Calculated properties

r2SCAN+rVV10 gives polar orthorhombic (Pca21) HfO2 with Ti on 6.25% of the cation sites ((111) layer under equibiaxial strain of -1%, one Hf30Ti2O64 special quasi-random cell, domain-wall-free polarization reversal through the tetragonal phase) (remark: the tetragonal structure is distorted) an average volume per cation in the transition-state structure of 33.02 Å^3 and a theoretical VBM–CBM gap (at the transition state) of 3.70 eV. HSE06 predicts that interstitial O in amorphous InGaZnO4 of low density (5.24 g/cm³) (at a site where it rests at charge 0 as a peroxide ion, with O bonded to Ga at 1.99 Å, In at 2.21 Å, and O bonded to Zn at 2.07 Å, In at 2.25 Å, Zn at 2.29 Å) (remark: a learned potential made the glass; not checked against measurements, and a related check on crystals missed; the RPA puts such levels lower in energy; one site in one model; includes a lasting rearrangement of the glass) has a trap depth Ec − Et (0/2-) of 1.12 eV.